formula, symmetry, case, method, length of the most stretched Ti–N bond at 0% shear strain [angstrom], length of the most stretched Ti–N bond at 1.4% shear strain [angstrom], length of the most stretched Ti–N bond at 3.5% shear strain [angstrom], length of the most stretched Ti–N bond at 7% shear strain [angstrom], length of the most stretched Ti–N bond at 10.5% shear strain [angstrom], length of the most stretched Ti–N bond at 14% shear strain [angstrom]
titanium nitride (TiN), Fm-3m, fully relaxed (001)[110] shear deformation, r²SCAN, 2.116, 2.116, 2.118, 2.124, 2.134, 2.150